Computed values

[r2SCAN+rVV10] tetragonal (P42/nmc) ZrO2 with Y on 12.5% of the cation sites and compensating vacancies on 3.12% of the O sites, clamped to the polar phase's (111) plane at 0% biaxial strain, in its own lowest orientation, one quasi-random Zr28Y4O62 cell (remark: the tetragonal cell is distorted, and is tetragonal only on average): average Born effective charge of Y = 3.97 e, average Born effective charge of Zr = 5.37 e, average Born effective charge of O = -2.68 e
[LAK on r2SCAN geometries] amorphous InGaZnO4 of low density (4.75 g/cm³), Ga atom (neighbours O at 1.82, 1.84, 1.97 and 2.02 Å; H at 1.95 Å; nearest metal Zn at 2.89 Å; 1.95 Å from the defect) at interstitial H (charge 0; as H on metal; nearest metals Zn at 1.7 Å, Ga at 2.0 Å, Zn at 3.3 Å, Zn at 3.7 Å and In at 3.7 Å) (remark: a learned potential made the glass; the structure isn't a minimum in HSE06; the isotropic part lacks core polarization; this form is never the stable one in HSE06): ⁶⁹Ga isotropic hyperfine coupling constant = -115 MHz, principal hyperfine parameter Aii(⁶⁹Ga), smallest by absolute value = -105 MHz, intermediate-magnitude ⁶⁹Ga A-tensor principal component = -117 MHz, largest-magnitude principal value of the ⁶⁹Ga hyperfine tensor = -123 MHz
[PBEsol ΔSCF on r2SCAN+rVV10 geometries] clean (0001) surface of ruthenium, C atom (bonded to 3 H and Si; one of 3 alike) of intact adsorbed SiMe3(OMe), coverage 0.99 per nm² (remark: its lab check passed, but had no case like this; the hole is probably overscreened in this small cell; a charge-transfer final state, so the main line may lie higher): C 1s XPS peak position on a Fermi-referenced binding-energy scale calibrated with one measured line = 285.01 eV
[HSE] sinoite (Si2N2O), titanium substitutional on silicon (TiSi), charge -1, spin 1/2, about C1 symmetry, nucleus: Si with 1 O at 1.63 Å and 3 N at 1.67 to 1.74 Å, 3.23 Å from the atom with the most spin (remark: the isotropic part lacks core polarization): isotropic ²⁹Si hyperfine parameter A_iso = -31.2 MHz, silicon-29 dipolar hyperfine coupling constant (A∥ − A_iso)/2 = -1.45 MHz